| compound | system | theory | remark | result |
|---|---|---|---|---|
| a-InGaZnO (In:Ga:Zn = 5:1:3) | Ga atom (bonded to 4 O; 3.81 Å from the defect) at an O vacancy (charge 0; the missing O was bonded to 3 In and 1 Zn; nearest metals Zn at 1.6 Å, In at 2.0 Å, In at 2.2 Å, In at 2.4 Å and In at 3.6 Å) | HSE06 on r²SCAN geometries | such values missed their lab check; a learned potential made the glass; it may ionize in a larger cell | quadrupole coupling C_Q of ⁷¹Ga 14.7 MHz |
| gas-phase dissociative attachment (e + (SiCl$_{3}$)$_{2}$O → SiCl$_{3}$⁻ + SiCl$_{3}$O) | parent molecule: hexachlorodisiloxane | PBE0-D3(BJ)//ωB97X-D3(BJ) | not checked against measurements | thermochemical threshold energy at 0 K 2.84 eV |